formula & symmetry & method & result \\
\hline
monoclinic Ba$_{2}$SSe$_{3}$Si & P2$_{1}$/m, #11 & HSE06 & calculated bandgap energy 3.35 eV \\
orthorhombic B$_{6}$Nb$_{5}$ & Cmmm, #65 & r2SCAN & 11 component of the elastic stiffness tensor in Voigt notation 564 GPa; 12 component of the elastic stiffness tensor in Voigt notation 125 GPa; 13 component of the elastic stiffness tensor in Voigt notation 169 GPa; 22 component of the elastic stiffness tensor in Voigt notation 564 GPa; 23 component of the elastic stiffness tensor in Voigt notation 156 GPa; 33 component of the elastic stiffness tensor in Voigt notation 492 GPa \\
hexagonal CaCo$_{3}$Si$_{2}$ & P6/mmm, #191 & r2SCAN & (ρλ)_max (worst transport axis) 27.8 ×10⁻¹⁶ Ω m² \\
tetragonal BeGeLi$_{2}$Se$_{4}$ & I-4, #82 & r2SCAN & mean Bader effective charge Q$_{B}$ of Li 0.88 e; mean Bader effective charge Q$_{B}$ of Be 1.64 e; mean Bader effective charge Q$_{B}$ of Ge 1.06 e; mean Bader effective charge Q$_{B}$ of Se -1.12 e \\